| formula | symmetry | case | expt. | functional | remark | surface energy γ [J m⁻²] |
|---|---|---|---|---|---|---|
| hexagonal lithium sulfide Li2S | P6_3/mmc | (11-20) surface plane, slab thickness = 3.9 Å | - | DFT (r2SCAN) | - | 0.46 |
| YScCS | R3m | (11-20) surface, 5.3 Å film | - | DFT (PBEsol) | - | 1.91 |
| hexagonal Mg-In compound MgIn2 | P-62m | (10-10) surface plane, slab thickness = 19.4 Å | - | PET-OMAD-S (machine-learned potential) | - | 0.54 |
| trigonal yttrium silver sulfide YAgS2 | P3m1 | (11-20) surface plane, slab thickness = 4.0 Å | - | DFT (r2SCAN) | - | 0.55 |
| tetragonal ordered Hf0.5Zr0.5SnS4 | I-4m2 | (100) surface plane, slab thickness = 12.5 Å | - | DFT (LDA) | doubtful: it includes the strain energy of another functional's geometry | 0.46 |
| theta-Al2O3 | C2/m | (001) surface plane, slab thickness = 10.9 Å | Al2O3 (phase not stated): mean surface energy = 0.905 J/m² (face) | DFT (r2SCAN) | - | 1.74 |
| tetragonal Rh-Pt-Ni-Al compound RhPt2Ni2Al5 | P4/mmm | (110) surface plane, slab thickness = 8.3 Å | - | HSEsol+SOC | doubtful: it includes the strain energy of another functional's geometry | 1.66 |
| monoclinic Pd8SbSe2 | C2/m | (100) surface plane, slab thickness = 7.0 Å | - | DFT (r2SCAN) | - | 0.58 |
| TlSe-type KInS2 | I4/mcm | (100) surface, 15.4 Å film | - | PBEsol+D3 | doubtful: it includes the strain energy of another functional's geometry | 0.48 |
| tetragonal Mg-Au-In compound Mg3Au2In | P4/mmm | (101) surface plane, slab thickness = 9.4 Å | - | r2SCAN+D3(BJ)-ATM | doubtful: it includes the strain energy of another functional's geometry | 1.12 |
| orthorhombic zirconium platinum silicide Zr2PtSi2 | Immm | (100) surface plane, slab thickness = 5.7 Å | - | DFT (r2SCAN) | - | 2.27 |
| tetragonal Zr-Pt-Cu compound Zr4PtCu | P4/mmm | (110) surface plane, slab thickness = 4.6 Å | - | EAM (force field) | - | 1.66 |
| tetragonal Sr-Ca-Al compound SrCa2Al | P4mm | (110) surface plane, slab thickness = 8.2 Å | - | DFT (r2SCAN) | - | 0.55 |
| monoclinic Cs2OsO2F4 | C2/m | (010) surface plane, slab thickness = 6.3 Å | - | vdW-DF-cx | doubtful: it includes the strain energy of another functional's geometry | 0.41 |
| orthorhombic barium gold tin sulfide BaAu2SnS4 | I222 | (010) surface plane, slab thickness = 7.7 Å | - | HISS | doubtful: it includes the strain energy of another functional's geometry | 0.08 |
| monoclinic lanthanum ruthenium telluride La3RuTe | C2/m | (010) surface plane, slab thickness = 8.6 Å | - | DFT (PBEsol) | - | 0.86 |
| Sr2Cu2ZnO2S2 | I4/mmm | (100) surface, 4.0 Å film | - | MS-PBEl | doubtful: it includes the strain energy of another functional's geometry | 0.64 |
| cubic tin oxide SnO2 | Fd-3m | (001) surface plane, slab thickness = 8.9 Å | - | DFT (r2SCAN) | - | 1.05 |
| monoclinic lead iron bismuth oxide Pb2FeBiO6 | C2/m | (010) surface plane, slab thickness = 11.3 Å | - | hybrid DFT (HSE06) | not the ground state; doubtful: it includes the strain energy of another functional's geometry | 0.31 |
| tetragonal La-Pd-Sn compound LaPd4Sn6 | I-42m | (001) surface plane, slab thickness = 10.0 Å | - | MACE-MPA-0 (machine-learned potential) | - | 0.60 |
| Zr6FeCo5 | Cmmm | (010) surface, 20.0 Å film | - | EAM (force field) | - | 2.01 |
| hexagonal Yb-Hg-Sn compound YbHgSn | P6_3mc | (11-20) surface plane, slab thickness = 4.8 Å | - | HSEsol | doubtful: it includes the strain energy of another functional's geometry | 0.97 |
| trigonal Ce2O2S | P-3m1 | (10-11) surface plane, slab thickness = 12.1 Å | - | PET-OMat-S (machine-learned potential) | - | 0.94 |
| orthorhombic ordered Cd0.6Zn0.4Se0.2Te0.8 | Imm2 | (010) surface plane, slab thickness = 6.6 Å | - | DFT (r2SCAN) | - | 0.33 |
| tetragonal beryllium mercury telluride BeHg3Te4 | I-42m | (100) surface plane, slab thickness = 15.7 Å | - | LAK | doubtful: it includes the strain energy of another functional's geometry | 0.34 |
| ReAl12 | Im-3 | (001) surface, 3.7 Å film | - | PET-OMAD-S (machine-learned potential) | - | 1.33 |
| V3Mo3Al | P-1 | (100) surface, 10.2 Å film | - | hybrid DFT (HSE06) | doubtful: it includes the strain energy of another functional's geometry | 2.85 |
| Au3GeSb | P-1 | (010) surface, 12.4 Å film | - | DFT (PBEsol) | - | 0.46 |
| monoclinic Au-In-Bi compound AuIn6Bi2 | P2/m | (100) surface plane, slab thickness = 13.4 Å | - | DFT (PBEsol) | - | 0.51 |
| tetragonal LaPdGe2Si | I4mm | (100) surface plane, slab thickness = 8.9 Å | - | rev-vdW-DF2 | doubtful: it includes the strain energy of another functional's geometry | 1.05 |
| MoSi2-type OsAl2 | - | (001) surface plane, slab thickness = 8.3 Å | - | DFT (r2SCAN) | - | 2.16 |
| trigonal ordered K0.5Na0.5GeAs | P3m1 | (11-20) surface plane, slab thickness = 7.6 Å | - | DFT (r2SCAN) | - | 0.49 |